DFT results

When NbPd6Sb [P4/mmm] is calculated with DFT (r2SCAN), the plasma frequency ωp is 3.47 eV, the square root of the mean-square Fermi velocity is 3.48 ×10⁵ m/s, the λ × ρ0 is 16.0 ×10⁻¹⁶ Ω m², the lowest plasma frequency ωp is 3.27 eV, the highest plasma frequency ωp in any direction is 3.57 eV and the resistivity scaling figure of merit ρλ for the best axis is 15.5 ×10⁻¹⁶ Ω m².
When Hf₂Co₄Ga₃ [#12] is calculated with DFT (r2SCAN), the plasma frequency ωp is 2.50 eV, the square root of the mean-square Fermi velocity is 3.24 ×10⁵ m/s, the λ × ρ0 is 27.1 ×10⁻¹⁶ Ω m², the lowest plasma frequency ωp is 0.65 eV, the highest plasma frequency ωp in any direction is 3.39 eV and the resistivity scaling figure of merit ρλ for the best axis is 15.4 ×10⁻¹⁶ Ω m².
We ran DFT (r2SCAN) on RhPt₈Ga₆ [#148] and found that its plasma frequency ωp is 4.87 eV, its square root of the mean-square Fermi velocity is 5.72 ×10⁵ m/s, its λ × ρ0 is 15.5 ×10⁻¹⁶ Ω m², its lowest plasma frequency ωp is 4.78 eV, its highest plasma frequency ωp in any direction is 5.04 eV and its resistivity scaling figure of merit ρλ for the best axis is 15.3 ×10⁻¹⁶ Ω m².
We ran r2SCAN+rVV10 on LaSnBi [#63] and found that its plasma frequency ωp is 4.65 eV, its square root of the mean-square Fermi velocity is 9.16 ×10⁵ m/s, its λ × ρ0 is 22.8 ×10⁻¹⁶ Ω m², its lowest plasma frequency ωp is 1.86 eV, its highest plasma frequency ωp in any direction is 5.80 eV and its resistivity scaling figure of merit ρλ for the best axis is 15.8 ×10⁻¹⁶ Ω m².